Simulation summary

compound & theory & remark & energy of adsorption from the free atom (negative for stable adsorption) [eV] \\
\hline
single hafnium adatom on a bare ZrN(100) surface & r2SCAN+rVV10 & this method missed its lab check on metal adatoms; the program warned about an electronic state & -4.260 \\